{"formula": "Bi2GeTeO8", "sg": "P-1", "xc": "r²SCAN", "net magnetization [μB per atom]": 0.00}
{"formula": "CdIn2GeP4", "sg": "I-4", "xc": "r2SCAN+rVV10", "net magnetization [μB per atom]": 0.00}
{"formula": "Sr2(SO4)2·H2O", "sg": "P31", "xc": "r²SCAN", "net magnetization [μB per atom]": 0.00}
{"formula": "Na2MgB4C4", "sg": "P2/c", "xc": "r2SCAN+rVV10", "net magnetization [μB per atom]": 0.00}
{"formula": "W4Ir4In3Ga", "sg": "P-43m", "xc": "GGA-PBEsol", "net magnetization [μB per atom]": 0.00}
{"formula": "Li3Ba5Ag2Te5F5", "sg": "P-4m2", "xc": "HSE06", "net magnetization [μB per atom]": 0.00}
{"formula": "Na4Cu6Mg2As4SeS12", "sg": "I-42m", "xc": "r²SCAN", "net magnetization [μB per atom]": 0.00}
{"formula": "Ca6FeCr5O24", "sg": "I-4m2", "xc": "r2SCAN+U", "remark": "the magnetic order is undecided", "net magnetization [μB per atom]": 0.06}